According to PBEsol, randomly placed B atoms on N sites in TiN (Fm-3m) (12.0 per 100 lattice sites, or 24% of the N sites) has a root mean square deviation (RMSD) of atomic positions from the lattice sites of 0.04 Å and a maximum principal strain relative to the perfect crystal at equal volume, in any cell, ±2 percentage points of 0.1 %.
At the PBEsol level, randomly placed F atoms on W sites in W (Im-3m) (12.0 per 100 lattice sites) (remark: the lattice partly rebuilt itself on relaxing) shows a root mean square deviation (RMSD) of atomic positions from the lattice sites of 0.43 Å and a maximum principal strain relative to the perfect crystal at equal volume, in any cell, ±2 percentage points of 0.5 %.